DFT results

| formula | symmetry | system | method | remark | result |
|---|---|---|---|---|---|
| cubic MgZrIrIn | F-43m, cubic | - | LDA | - | harmonic average of the effective mass of holes over crystal directions 0.551 m_e; GH 57.31 GPa; Young's modulus (Voigt–Reuss–Hill average) 153.2 GPa; elastic constant C11 186.1 GPa; elastic constant C12 140.8 GPa |
| smithsonite (ZnCO3) | R-3c, rhombohedral | - | PBEsol | - | harmonic average of the effective mass of holes over crystal directions 1.659 m_e |
| GaAlTe2 | I4/mcm | - | PBEsol | - | harmonic average of the effective mass of holes over crystal directions 0.389 m_e |
| monoclinic AuGaOS | P21/c, monoclinic | - | r²SCAN | - | harmonic average of the effective mass of holes over crystal directions 2.384 m_e; median optical excitation energy 5.939 eV |
| KCN | R3m | at 10 GPa | TPSS | - | harmonic average of the effective mass of holes over crystal directions 3.142 m_e |
| monoclinic Mg2MoO4 | C2/c, monoclinic | - | r²SCAN | doubtful | harmonic average of the effective mass of holes over crystal directions 4.257 m_e |
| monoclinic C6H4N2O4 | P21/c, monoclinic | under 4.5 GPa pressure | SCAN+rVV10 | doubtful | harmonic average of the effective mass of holes over crystal directions 2.422 m_e |
| monoclinic C10H10Cl4N2Pt | C2/m, monoclinic | under 6 GPa pressure | r²SCAN+rVV10+SOC | doubtful | harmonic average of the effective mass of holes over crystal directions 5.178 m_e |
| monoclinic BaTa2S6 | C2/m, monoclinic | +2% (100) biaxial strain, out-of-plane dimension fixed | PBEsol | - | harmonic average of the effective mass of holes over crystal directions 0.520 m_e; elastic strain energy 5.228 meV atom⁻¹; average of the two in-plane principal stresses (tension taken as positive) 1.775 GPa |
| monoclinic Sr2ScNbO6 | C2/m, monoclinic | - | r²SCAN | doubtful | harmonic average of the effective mass of holes over crystal directions 2.130 m_e |
| monoclinic GeIBr2 | C2/m, monoclinic | under 2 GPa pressure | LDA | - | harmonic average of the effective mass of holes over crystal directions 1.949 m_e |
| triclinic C10H8Br2F2N2Pd | P-1, triclinic | - | rev-vdW-DF2 | doubtful | harmonic average of the effective mass of holes over crystal directions 3.419 m_e |